First-principles data

We ran PBEsol on the (110) facet of SnGe2 (Cmcm) (8.2 Å layer with hydrogen surface passivation) and found that its calculated band gap is 0.94 eV.
We ran LDA on the (110) facet of Sn3Se4 (C2/m) (thickness t = 3.8 Å) and found that its calculated band gap is 0.41 eV.
When Rb2NaRhCl6 (P-3m1) is calculated with HSE06, the calculated band gap is 3.61 eV.
When K3YCl6 (R-3) is calculated with HSE06, the calculated band gap is 6.70 eV.
We ran LDA on a (100)-oriented slab of Sc6CN2 (thickness ≈ 14 Å, indices referred to the ordered cell, Ga substituted for the outermost Sc) and found that its calculated band gap is 0.00 eV.
We ran HSE06 on Pb (I41/amd) and found that its calculated band gap is 0.00 eV. As measured, Pb (phase not stated) has a band gap of 0 eV (a metal, no gap).
When the (100) facet of V3C (Pmmn) (thickness t = 6.2 Å) is calculated with LDA, the calculated band gap is 0.00 eV.
We ran HSE06 on a (110)-oriented slab of Fe4CoAl (around 8 angstroms thick, outermost aluminum swapped out for gallium) and found that its calculated band gap is 0.00 eV.
When the (100) facet of LaRhSn2 (Cmcm) (thickness t = 9.0 Å) is calculated with r2SCAN, the calculated band gap is 0.00 eV.
We ran r2SCAN on the (110) facet of Mg2AuAg (Fm-3m) (thickness t = 13.8 Å) and found that its calculated band gap is 0.00 eV.
We ran HSE06 on the (110) surface of Li2CaI4 (C2/m) (13.0 Å film) and found that its calculated band gap is 4.95 eV.
When Ta2SnO6 (C2/m) is calculated with r2SCAN+rVV10, the calculated band gap is 2.63 eV.
We ran r2SCAN on the (010) facet of BaZnP (C2/m) (thickness t = 12.5 Å) and found that its calculated band gap is 0.17 eV.
We ran LDA on Fe2Co3PdPt (Cm) and found that its calculated band gap is 0.00 eV.
When the (110) facet of TaAu2Cu (P4/mmm) (thickness t = 8.2 Å) is calculated with PBEsol, the calculated band gap is 0.00 eV.
When InSnO2 (C2/m) is calculated with HSE06, the calculated band gap is 0.00 eV.
When the (10-10) facet of Sc6IrAs2 (P-62m) (thickness t = 6.3 Å) is calculated with HSE12s, the calculated band gap is 0.00 eV.
We ran r2SCAN on the (010) facet of Ga2AlNAs2 (Cm) (thickness t = 5.6 Å) and found that its calculated band gap is 1.01 eV.
We ran HSE06 on the (100) facet of LaYBi (P4/nmm) (thickness t = 11.5 Å) and found that its calculated band gap is 0.00 eV.
We ran HSE12s on CsKH2Br4 (I422) and found that its calculated band gap is 5.57 eV.
When CuAuAl2Se4 (I-4) is calculated with r2SCAN, the calculated band gap is 1.06 eV.
We ran r2SCAN on the (100) surface of Ba4Bi2O (I4mm) (5.2 Å film) (remark: doubtful: the cells may differ in a second way, such as a distortion that only some of them made, so their differences needn't come from the stated change) and found that its calculated band gap is 0.82 eV.
When a (010)-oriented slab of BaRh2In5 (thickness: approx. 8 Å, indexing: ordered cell) is calculated with HSE06, the calculated band gap is 0.00 eV.
When InSb2O4Br (P4/mmm) is calculated with HSE06, the calculated band gap is 1.76 eV.
We ran HSE12+SOC on Nb2Mo8CuPtAl4 (Cm) and found that its calculated band gap is 0.00 eV.
When NdCuAl3 (I4mm) is calculated with PBEsol, the calculated band gap is 0.00 eV.
When the (010) facet of In2Sn5 (Immm) (thickness t = 11.2 Å) is calculated with HSE12, the calculated band gap is 0.00 eV.
We ran TPSSh on Ga4SbAs3 (Amm2) and found that its calculated band gap is 0.69 eV. In experiments on GaAs0.75Sb0.25 (alloy, F-43m), the band gap is 1.08 eV (film, 300 K, photoemission).
We ran HSE06 on the (100) facet of RuIr2Co (I4/mmm) (thickness t = 3.7 Å) and found that its calculated band gap is 0.00 eV.
We ran evGW0@PBEsol on a sheet of WMoSe2Te2 (Cm) (3 layers) and found that its calculated band gap is 1.49 eV.
We ran HSE06 on the (110) facet of ScAuAg (I4mm) (thickness t = 5.0 Å) and found that its calculated band gap is 0.00 eV.
We ran HISS on the (110) facet of La5Ga4Al (P4/mmm) (thickness t = 10.5 Å) and found that its calculated band gap is 0.00 eV.